Q: What does DFT-PBEsol give for TlSe-type GaInSe2 (remark: doubtful: it includes the strain energy of another functional's geometry)?
A: The heat of formation is -0.51 eV/atom.

Task: estimate the DFT (LDA) result for LaO6ScTi2 (Cm, no. 8) (remark: doubtful: it includes the strain energy of another functional's geometry).
Answer: heat of formation -3.39 eV/atom

Q: What does vdW-DF-cx give for Hf2KLaO6 (Pmm2, no. 25) (remark: doubtful: it includes the strain energy of another functional's geometry)?
A: The heat of formation is -3.61 eV/atom.

Task: estimate the DFT-r2SCAN result for MgOS (R3, no. 146) (remark: doubtful: it includes the strain energy of another functional's geometry).
Answer: heat of formation -1.61 eV/atom